DFT results

| Compound | Symmetry | System | Functional | Remark | Result |
|---|---|---|---|---|---|
| NiZrGeAs | P4/nmm | Pt substituting for Ni, 1 in 8 | BEEF-vdW | doubtful | M_tot per cell 1.71 Bohr magnetons |
| trigonal Ba₃Fe₃Si₂TaO₁₄ | P321, no. 150 | point defect Feᵢ⁰, 46-atom cell | r2SCAN+rVV10 | not the ground state | M_tot per cell 32 Bohr magnetons; highest spin magnetic moment among all atomic sites 3.888 Bohr magnetons |
| monoclinic Ba₂CN₂Br₂ | C2/m, no. 12 | point defect Te_Br, 1 in 8 | rVV10 | - | M_tot per cell 1 Bohr magnetons; highest spin magnetic moment among all atomic sites 0.353 Bohr magnetons |
| monoclinic Ga₂InP₂Sb | Cm, no. 8 | point defect v_Ga⁰ (next to 2 P and 2 Sb), 36-atom cell | HSE06 | doubtful | M_tot per cell 0.493 Bohr magnetons; highest spin magnetic moment among all atomic sites 0.112 Bohr magnetons |